* CdSnPAs [#1], neutral missing P atom (v_P), 32-atom cell: OFR2 (remark: doubtful: the moment doesn't fit the electron count, so bands are partly filled on this k-mesh) net spin moment of the cell 0.770 μB, largest spin moment on one atom 0.096 μB
* monoclinic zirconium oxide, Ru dopant on a Zr site (Ru_Zr), 25% Ru: rev-vdW-DF2 net spin moment of the cell 2 μB, largest spin moment on one atom 1.411 μB